Simulation summary

We ran optB88-vdW//rev-vdW-DF2 on *N2H4 → *NH2NH + *H on CO*-precovered Rh(111), 9.9 CO* nm⁻² (1.01 nm² cell) (remark: not checked against measurements) and found that its reaction energy at infinite separation of the adsorbed species is 0.26 eV. We ran RPBE//r²SCAN+rVV10 on the reaction Ge2H6(g) → Ge2H5* + H* (dissociative adsorption) at facing atoms of two dimer rows (bare Si and bare Si) on clean silicon (001) surface with the 2×1 reconstruction (2.36 nm² cell) (remark: not checked against measurements; a state with two lone dangling bonds may have a lower, spin-polarized form) and found that its product energy relative to the isolated reactants is -1.48 eV. When the reaction AlHBr* → AlH* + Br* on Al-terminated D023-ZrAl3(110) is calculated with optB88-vdW//rev-vdW-DF2 (remark: this method puts whole depositions too far uphill), the reaction energy at infinite separation of the adsorbed species is -0.05 eV. We ran r²SCAN+rVV10//rev-vdW-DF2 on the reaction Ir(hfac)(CO)2* → Ir(hfac)(CO)* + CO* on Ir(100) (hfac: hexafluoroacetylacetonate) (remark: this method puts whole depositions too far uphill; a bond is so stretched that an adsorbate may be little more than its pieces) and found that its reaction energy at infinite separation of the adsorbed species is -0.99 eV. We ran r²SCAN+rVV10//rev-vdW-DF2 on the reaction Hf(CH3O)(MeCp)2(CH3)* + H* → Hf(MeCp)2(CH3)* + CH3OH* on Hf/N-terminated HfN(100) (remark: this method puts whole depositions too far uphill) and found that its reaction energy at infinite separation of the adsorbed species is 1.89 eV. When the etch step (*NH)3SiF + HF(g) + NH3(g) → (*NH)2SiF2 + *NH2 + NH3(g) (HF breaking the Si-N back bond, with NH3 as the proton's relay; NH in place of three of the site's O neighbours) on α-cristobalite SiO2(101) with 4.9 single Si-OH groups per nm² (1.63 nm² cell) is calculated with r²SCAN+rVV10 (remark: not checked against measurements), the ΔEr from isolated reactants to desorbed products is -0.61 eV, the E_rxn at the best site found, isolated reactants to isolated products is -0.73 eV, the ΔE_rxn (separated reactants → adsorbed products, before desorption) is -1.22 eV and the E_des of the gaseous product is 0.61 eV. We ran RPBE//rev-vdW-DF2 on CHCCCH* → CHCCC* + H* on Al/Ru-terminated RuAl(110) (remark: not checked against measurements) and found that its reaction energy at infinite separation of the adsorbed species is 0.26 eV. When the reaction SiH4 → SiH3* + H* (dissociative adsorption) on unpassivated Pt(111) surface (1.07 nm² cell) is calculated with rev-vdW-DF2//r²SCAN+rVV10 (remark: not checked against measurements; its electronic state is in doubt; other bonds change too), the reaction energy ΔE, separated reactants → product is -2.53 eV. When the conversion of adsorbed CoH(PF3)4 and adsorbed hydrogen into adsorbed Co(PF3)4 and adsorbed H2 on Co/Si-terminated CoSi2(110) is calculated with rev-vdW-DF2 (remark: this method puts whole depositions too far uphill), the reaction energy at infinite separation of the adsorbed species is 0.46 eV. When the reaction SiH2Cl* → SiHCl* + H* (decomposition of an adsorbed fragment; the group's H moves to a surface Ge atom that is bonded to its site, and its Si atom bonds to a surface Ge atom that is bonded to its site) at neighbouring atoms of two dimers in one row (Ge-SiH2Cl and Ge-Cl) on otherwise clean Ge(001)-(2×1) surface (2.56 nm² cell) is calculated with r²SCAN+rVV10 (remark: not checked against measurements; the reference surface relaxed to a lower form), the reaction energy to the product, at the best site found is -0.14 eV. We ran rev-vdW-DF2 on the reaction CH3NC(CH2)N* → CH3NC(CH)N* + H* on Al/Cu-terminated θ-CuAl2(101) (remark: not checked against measurements) and found that its reaction energy at infinite separation of the adsorbed species is -0.11 eV. We ran optB88-vdW//rev-vdW-DF2 on the elementary step AlH(CH3)2(ads) → Al(CH3)2(ads) + H(ads) on NiAl(110) terminated by both Al and Ni, at a 1-dimethylamino-2-propoxide precoverage of 2.4 nm⁻² (1.64 nm² cell, dmap: 1-dimethylamino-2-propoxide) (remark: this method puts whole depositions too far uphill; the layer rearranges into a higher form than its reference, and a lower one may exist; an adsorbed state may be short-lived; the layer rearranges into a lower form than its reference; the layer has a lower arrangement that the search missed) and found that its reaction energy at infinite separation of the adsorbed species is -0.01 eV. When the reaction cyclo[CH2CH2CH2CHCH]* → cyclo[CH2CH2CHCHCH]* + H* on Si-terminated HfSi(210) (axes b < c < a) is calculated with optB88-vdW//rev-vdW-DF2 (remark: not checked against measurements), the reaction energy at infinite separation of the adsorbed species is 0.59 eV. When H2O(ads) → OH(ads) + H(ads) on MeCp-covered Ru(0001) (1.9 MeCp/nm²) (1.59 nm² cell) is calculated with RPBE//rev-vdW-DF2 (remark: not checked against measurements), the reaction energy at infinite separation of the adsorbed species is -0.43 eV. We ran RPBE//rev-vdW-DF2 on the reaction CH3CHO* → CH3CO* + H* on Al/Cu-terminated η2-CuAl(001) (axes b < c < a) (remark: not checked against measurements) and found that its reaction energy at infinite separation of the adsorbed species is 0.42 eV. We ran RPBE//rev-vdW-DF2 on the reaction AlF3* → AlF2* + F* on Al-terminated Ni2Al3(10-11) (remark: this method puts whole depositions too far uphill) and found that its reaction energy at infinite separation of the adsorbed species is 0.29 eV. We ran optB88-vdW//rev-vdW-DF2 on HCOOH* decomposition to CHOH* and O* on the (110) face of molybdenum carrying 2.3 acetylacetonate groups per square nanometer (1.75 nm² cell, acac: acetylacetonate) (remark: not checked against measurements; the layer has a lower arrangement that the search missed) and found that its reaction energy at infinite separation of the adsorbed species is -1.38 eV. We ran r²SCAN on r²SCAN+rVV10 geometries on the reaction Ga-O + H2S → Ga-SH + H-O of one molecule with one Ga-O bond in non-crystalline Ga2O3 (lowest found in a search over such bonds) (remark: the same calculation in r2SCAN+rVV10 missed its lab check on reaction energies; a learned potential made the glass; the search is unsure in glasses with a metal; the attacked bond doesn't fully break) and found that its ΔrE relative to the infinitely separated molecule and glass, negative if exoergic is -0.64 eV. We ran RPBE//r²SCAN+rVV10 on the etch step *PdCl + *Cl → PdCl2(g) (the Pd is an adatom, and takes Cl from the terrace) on Pd(111) with a terrace Cl coverage of 1.0 nm⁻² (1.05 nm² cell) (remark: not checked against measurements; its electronic state is in doubt) and found that its ΔE_rxn (to adsorbed products) is -0.40 eV. When dissociation of adsorbed cyclo[C(CH3)(SiH)CHCHCHCH] into adsorbed MeCp and adsorbed SiH on Si-terminated ZrSi2(021), with axes c < a < b is calculated with r²SCAN+rVV10//rev-vdW-DF2 (remark: not checked against measurements), the reaction energy at infinite separation of the adsorbed species is -0.70 eV.